First-principles data

## MgLaCuGa2 (I-4m2)
MACE-MPA-0 (machine-learned potential) results
remark: without LO-TO splitting
top zone-centre optical mode: 246 cm⁻¹

## LaRh2B2O (I4/mmm)
PBEsol results
remark: without LO-TO splitting
top zone-centre optical mode: 666 cm⁻¹

## Sr2Zn2In2GaPb3 (C2)
PET-OMat-S (machine-learned potential) results
remark: without LO-TO splitting
top zone-centre optical mode: 185 cm⁻¹

## Ba2Zn3S5 (Cmmm)
MACE-MPA-0 (machine-learned potential) results
remark: without LO-TO splitting
top zone-centre optical mode: 302 cm⁻¹

## NiAs-type palladium monotelluride, -0.5% isotropic strain within the (0001) plane
r²SCAN results
remark: without LO-TO splitting
top zone-centre optical mode: 163 cm⁻¹

## CrAsS4 (C2/m)
rVV10 results
remark: without LO-TO splitting
top zone-centre optical mode: 331 cm⁻¹

## TiPdPtGa (F-43m), keeping the TiPdNiGa lattice
HSE06 results
remark: without LO-TO splitting
top zone-centre optical mode: 258 cm⁻¹

## Mn2FePb (P4/mmm)
BEEF-vdW results
remark: without LO-TO splitting
top zone-centre optical mode: 236 cm⁻¹